Simulation summary

According to HSE06, a Ni_Al center in corundum (aluminium oxide) (charge -2, spin 1/2, about C1 symmetry, nucleus: O with 3 Al at 1.79 to 1.90 Å and 1 Ni at 2.24 Å, 2.24 Å from the atom with the most spin) has an isotropic ¹⁷O hyperfine coupling a of -25.7 MHz, an axial ¹⁷O hyperfine coupling b (A∥ = a + 2b) of -4.20 MHz, a quadrupole coupling eQVzz/h of ¹⁷O of 2.49 MHz, a field-gradient asymmetry η of 0.75, a net spin on the atom (in its Voronoi cell) of 0.022 electrons and a net s spin on the atom (in its PAW sphere) of 0.003 electrons.

At the HSE06 level, the La_Hf–Y_Hf pair in monoclinic hafnium dioxide (charge -1, spin 1/2, about C1 symmetry, nucleus: O with 3 Hf at 2.13 to 2.21 Å and 1 La at 2.43 Å, 4.44 Å from the atom with the most spin) (remark: this charge is never the stable one) shows an isotropic ¹⁷O hyperfine coupling a of -3.36 MHz, an axial ¹⁷O hyperfine coupling b (A∥ = a + 2b) of -2.14 MHz, a quadrupole coupling eQVzz/h of ¹⁷O of 0.96 MHz, a field-gradient asymmetry η of 0.44, a net spin on the atom (in its Voronoi cell) of 0.011 electrons and a net p spin on the atom (in its PAW sphere) of 0.010 electrons.

According to r2SCAN on HSE06 geometries, a Mn_Zr center in monoclinic zirconium oxide (space group P21/c) (charge -1, spin 2, about C1 symmetry, nucleus: O with 2 Zr at 2.00 to 2.08 Å and 1 Mn at 2.18 Å, 2.18 Å from the atom with the most spin) (remark: in a test radical the isotropic part was over 25% off the all-electron value) has an isotropic ¹⁷O hyperfine coupling a of -14.7 MHz and an axial ¹⁷O hyperfine coupling b (A∥ = a + 2b) of -1.94 MHz.